rVV10 gives NiCO5 (space group P1) (spins up-up-down-down) a maximum local spin moment of 1.151 μB and an energy relative to the FM-initialized state of 0.338 meV per Ni atom.